formula, case, method, remark, C_Q(⁶⁷Zn) [MHz]
amorphous InGaZnO4 with a low mass density of 4.75 g cm⁻³, "Zn atom (bonded to 4 O at 1.90 to 2.17 Å), defect-free, melt-quenched sample 8", HSE06 on r2SCAN geometries, such values missed their lab check; a learned potential made the glass, 34.8
a-In–Ga–Zn–O with cation ratio In:Ga:Zn = 1:1:4, "Zn atom (bonded to 4 O; to 5 O without the defect; 3.18 Å from the defect) at an O vacancy holding two H (charge 0; as two H on metals; the missing O was bonded to 2 Ga and 1 Zn; nearest metals Zn at 1.9 Å, Ga at 1.9 Å, Ga at 2.1 Å, Ga at 3.0 Å and Ga at 3.1 Å)", LAK on r2SCAN geometries, such values missed their lab check; a learned potential made the glass; includes a lasting rearrangement of the glass, -11.6
a-In–Ga–Zn–O with cation ratio In:Ga:Zn = 1:1:2, "Zn atom (bonded to 4 O at 1.90 to 2.12 Å), defect-free, melt-quenched sample 3", HSE06 on r2SCAN geometries, such values missed their lab check; a learned potential made the glass, -25.1
a-In–Ga–Zn–O with cation ratio In:Ga:Zn = 1:3:6, "Zn atom (bonded to 3 O at 1.87 to 1.96 Å), defect-free, melt-quenched sample 2", HSE06 on r2SCAN geometries, such values missed their lab check; a learned potential made the glass, 50.3